MACE-MPA-0 (machine-learned potential) predicts that K2LaRuO6 (space group Fm-3m) has a polycrystalline shear modulus in the Voigt-Reuss-Hill approximation of 32.71 GPa, an E_Hill of 88.33 GPa, a second-order elastic constant C11 of 190.5 GPa, a second-order elastic constant C12 of 52.31 GPa, a second-order elastic constant C44 of 18.78 GPa and a Poisson's ratio ν_H in the Hill approximation of 0.350.